ZrTa3Ga2 [Fmm2], Hf substituting for Ta (next to 4 Ga, 8 Ta and 3 Zr), 1 in 18 | v2-sregTM | DOS within ~0.4 eV of E_F 0.474 states/eV per atom
tetragonal V2S [P4/nmm], neutral antisite S on the vanadium sublattice (S_V) (14-fold site), cell size N_atoms = 24 | rVV10 | DOS within ~0.4 eV of E_F 0.820 states/eV per atom
tetragonal ScRh2NiB [P4/mmm] | rev-vdW-DF2 | DOS within ~0.4 eV of E_F 0.163 states/eV per atom
Nb2V3Fe [R-3m], Co substituting for Fe, 1 in 4 | WC | DOS within ~0.4 eV of E_F 1.112 states/eV per atom